Crystal  Space group  Case  Theory  Remark  Result
Rh  Fm-3m, No. 225  randomly distributed substitutional V on Rh sites, N_defects/N_sites = 2.9/100  GGA-PBEsol  -  crystallographic density Dx 12.5 g cm⁻³; volumetric strain with respect to the ideal crystal with an equal number of sites (error bar of at least 0.5 percentage points) -0.1 %
titanium silicide TiSi2  Fddd, No. 70  random substitution of silicon by fluorine, defect-to-lattice-site ratio 6.2:100, corresponding to 9% of the silicon positions  GGA-PBEsol  many defects may have changed form on relaxing  crystallographic density Dx 4.07 g cm⁻³; volumetric strain with respect to the ideal crystal with an equal number of sites (error bar of at least 0.5 percentage points) 0.9 %
solid Co(C12H12) (C12H12 has SMILES c1c[cH-]c(CCc2ccc[cH-]2)c1)  -  molecular solid, space group: P-3c1, formula units per primitive cell: 18  rev-vdW-DF2  -  mass per unit volume 1.654 g cm⁻³; lattice constant a 24.607 Å; lattice constant c 7.414 Å
tetragonal (P42/nmc) Hf0.5Zr0.5O2 co-doped with 9.38 at.% Ga and 9.38 at.% P (cation basis)  -  zero pressure, one Hf13Zr13Ga3P3O64 SQS  r2SCAN+rVV10  the tetragonal cell is distorted, and is tetragonal only on average  volumetric mass density 7.608 g cm⁻³; effective frequency of the polar phonons 284 1/cm
La- and H-doped o-HfO2 (Pca2₁), La on 3.12% of cation sites and H on 1.56% of anion sites  -  zero pressure, one Hf31LaO63H SQS  r2SCAN+rVV10  -  volumetric mass density 10.378 g cm⁻³; effective frequency of the polar phonons 311 1/cm
intermetallic Al2Ti  Cmmm, No. 65  random substitution of aluminum by titanium, 9% of Al sites or 6.2 defects per 100 total sites, initial magnetic moments parallel  GGA-PBEsol  relaxed without spin  crystallographic density Dx 3.72 g cm⁻³; volumetric strain with respect to the ideal crystal with an equal number of sites (error bar of at least 0.5 percentage points) 1.2 %
solid Cr(C9H14Si)2 (C9H14Si has SMILES C[Si](C)(C)c1ccccc1)  -  molecules packed in space group P212121, Z(primitive) = 4  rev-vdW-DF2  -  mass per unit volume 1.290 g cm⁻³; length of the shortest crystallographic axis 6.453 angstrom; second-largest lattice constant 16.656 angstrom; length of the longest crystallographic axis 16.891 angstrom
S-for-anion substituted P42/nmc HfO2, 6.25% of the anion sites  -  no applied stress or strain, modeled with a Hf32O60S4 cell  r2SCAN+rVV10  the tetragonal cell is distorted, and is tetragonal only on average  volumetric mass density 10.105 g cm⁻³; effective frequency of the polar phonons 243 1/cm
solid In2(C8H15N2)2(Et)4 (C8H15N2 has SMILES CCC(C)N=C1CCC[N-]1)  -  molecular solid in P21/c, primitive cell of 2 formula units, assumed to pack like the corresponding aluminum compound  rev-vdW-DF2  the real compound may be bridged, and far less volatile  mass per unit volume 1.501 g cm⁻³; cell edge length parallel to the unique axis 19.605 angstrom
Ru48Al12N40 (amorphous)  -  from a melt-quench simulation  GGA-PBEsol  some light atoms bonded to each other; not fully relaxed; a learned potential made the glass  density d 8.00 g cm⁻³
solid Ta(C5H15N2Si)2(NHtBu)(NtBu) (C5H15N2Si has SMILES CN(C)[N-][Si](C)(C)C)  -  molecular crystal, P21/c, Z = 4 per primitive cell, hypothetical packing taken from the Nb analogue, ordered model of a disordered structure  rev-vdW-DF2  -  mass per unit volume 1.418 g cm⁻³; cell edge length parallel to the unique axis 29.853 angstrom
polar orthorhombic (Pca21) Hf0.25Zr0.75O2 with Y on 6.25% of the cation sites and compensating vacancies on 1.56% of the O sites  -  stress-free, one quasi-random Zr23Hf7Y2O63 cell  r2SCAN+rVV10  -  volumetric mass density 6.906 g cm⁻³; effective frequency of the polar phonons 301 1/cm
Mo  Im-3m, No. 229  random substitution of molybdenum by bromine, N_defects/N_sites = 6.0/100  GGA-PBEsol  -  crystallographic density Dx 10.3 g cm⁻³; volumetric strain with respect to the ideal crystal with an equal number of sites (error bar of at least 0.5 percentage points) 0.6 %
magnesium-doped Hf0.75Zr0.25O2 in the polar Pca2_1 phase, Mg on 3.12% of cation sites with compensating V_O on 1.56% of O sites  -  zero pressure, one Hf23Zr8MgO63 SQS  r2SCAN+rVV10  -  volumetric mass density 9.146 g cm⁻³; effective frequency of the polar phonons 308 1/cm
Pca2_1 HfO2:Mg with 3.12% Mg on the cation sublattice and 1.56% compensating plus 3.12% uncompensated V_O on the O sublattice  -  zero pressure, one Hf31MgO61 SQS  r2SCAN+rVV10  -  volumetric mass density 10.286 g cm⁻³; effective frequency of the polar phonons 312 1/cm
solid C8H20O2Si (SMILES CC(C)(C)[Si](O)(O)C(C)(C)C)  -  molecular solid, space group: C2/c, formula units per primitive cell: 8  rev-vdW-DF2  -  mass per unit volume 1.130 g cm⁻³; cell edge length parallel to the unique axis 10.372 angstrom